DFT results

HgBeS2 in I-42d by the Bethe-Salpeter equation for an X-ray absorption spectrum (on r²SCAN's bands) → BSE-calculated cross-section σ at the first peak of the beryllium K-edge NEXAFS spectrum 8.60 Mb
beryllium aluminate (BeAl2O4) in Pnma, no. 62 by the Bethe-Salpeter equation for an X-ray absorption spectrum (on r²SCAN's bands) → BSE-calculated cross-section σ at the first peak of the beryllium K-edge NEXAFS spectrum 12.6 Mb
CdBeS2 in Pna21 by the Bethe-Salpeter equation for an X-ray absorption spectrum (on r²SCAN's bands) → BSE-calculated cross-section σ at the first peak of the beryllium K-edge NEXAFS spectrum 10.3 Mb